{"formula": "Y3TaO7", "sg": "Cmcm", "case": "under biaxial strain of +2% in the (001) plane", "xc": "DFT-PBE", "cell length a [Å]": 7.603, "lattice parameter b [Å]": 10.76, "cell length c [Å]": 7.413, "volumetric mass density [g/cm3]": 6.130, "average nearest-neighbor distance [Å]": 2.118, "shortest Y–X distance (X in the first shell) [Å]": 2.226}
{"formula": "ScInAlN3", "sg": "P3m1", "case": "under biaxial strain of -1% in the (0001) plane", "xc": "PET-OMat-S (machine-learned potential)", "energy relative to the unstrained structure [meV per atom]": 3.321, "mean in-plane stress (negative in compression) [GPa]": -4.829}
{"formula": "rock-salt SrTe", "sg": "Fm-3m", "xc": "DFT-PBEsol", "ΔE_f [eV per atom]": -1.73}
{"formula": "AgCuAl2", "sg": "P2/m", "case": "under biaxial strain of +2.4% in the (001) plane", "xc": "EAM (force field)", "remark": "doubtful: it relaxed to a cell whose proportions differ from the given one's by over 8%", "energy relative to the unstrained structure [meV per atom]": 10.30, "mean in-plane stress (negative in compression) [GPa]": 4.081}